compound & system & theory & remark & Arrhenius desorption energy E$_{des}$ of the gaseous product, T = 250 °C [eV] & log10 of the rate coefficient for desorption of the gaseous product in s⁻¹ at 250 °C \\
\hline
a-Si$_{3}$N$_{4}$ with 4.3 NH$_{2}$/nm² and 4.3 NH/nm² & reaction N-H* + Hf(MeCp)2Me2 → N-Hf(MeCp)2Me* + CH4 (Hf(MeCp)2Me2 = dimethylbis(methylcyclopentadienyl)hafnium), in-plane cell area 2.33 nm², pressure of the gas 10 Pa & transition-state theory on HSE06-D3(BJ)//r²SCAN+rVV10 & not checked against measurements; its edge-sharing tetrahedra may be unusually reactive; one patch of a glass that a learned potential made; the slab has a lower form & 0.11 & 12.4 \\
a-SiO$_{2}$ with a surface OH coverage of 4.1 per nm² & reaction OH* + benzotriazole → C6H4N3* + H2O, in-plane cell area 1.45 nm², pressure of the gas 10 Pa & transition-state theory on optB88-vdW//r²SCAN+rVV10 & not checked against measurements; one patch of a glass that a learned potential made; the slab has a lower form & 0.48 & 10.6 \\
a-HfO$_{2}$ with a surface OH coverage of 6.7 per nm² & reaction O-H* + HfI4 → O-HfI3* + HI, in-plane cell area 1.19 nm², pressure of the gas 10 Pa & transition-state theory on HSE06-D3(BJ)//r²SCAN+rVV10 & not checked against measurements; one patch of a glass that a learned potential made; with estimated vibrations & 0.68 & 8.9 \\